{"formula": "SnPtS₂Se₂", "case": "neutral S-on-Se antisite defect (S_Se) (next to 1 Pt and 2 Sn) in a sheet, 36-atom supercell, elemental reference states", "xc": "DFT-r2SCAN", "defect formation energy [eV]": -0.19}
{"formula": "Sn₇ZnO₈", "sg": "Amm2, No. 38", "case": "neutral missing Sn atom (V_Sn) (site 5 of 5), 32-atom supercell, elemental reference states", "xc": "rMS-RPBEl", "remark": "doubtful: it includes the strain energy of another functional's geometry", "defect formation energy [eV]": 2.30}
{"formula": "NbW₅Mo₂", "sg": "C2/m, No. 12", "case": "neutral missing W atom (V_W) (next to 2 Nb and 6 W), 24-atom supercell, elemental reference states", "xc": "DFT-HSE06", "remark": "doubtful: it includes the strain energy of another functional's geometry", "defect formation energy [eV]": 4.68}
{"formula": "Ba₂Mg₃Al", "sg": "R3̄m, No. 166", "case": "neutral Mg-on-Ba antisite defect (Mg_Ba), 24-atom supercell, elemental reference states", "xc": "PET-OMAD-S (machine-learned potential)", "defect formation energy [eV]": 0.69}
{"formula": "Ca₂Pt₇GaSi₃", "sg": "I4̄m2, No. 119", "case": "neutral missing Si atom (V_Si) (5-fold site), 26-atom supercell, elemental reference states", "xc": "DFT-PBEsol", "defect formation energy [eV]": 3.25}
{"formula": "Ba₃ZrRu₂O₉", "sg": "P6₃/mmc, No. 194", "case": "neutral missing Ba atom (V_Ba) (site 2 of 2), 30-atom supercell, elemental reference states", "xc": "DFT-PBEsol", "defect formation energy [eV]": 6.40}
{"formula": "Pt₇Ag", "sg": "Fm3̄m, No. 225", "case": "neutral missing Ag atom (V_Ag), 32-atom simulation cell, Pt-rich chemical potentials", "xc": "DFT-r2SCAN", "defect formation energy [eV]": 0.29}
{"formula": "In₂BPAs₂", "sg": "Imm2, No. 44", "case": "neutral missing B atom (V_B), 30-atom supercell, elemental reference states", "xc": "DFT-PBEsol", "defect formation energy [eV]": -0.88}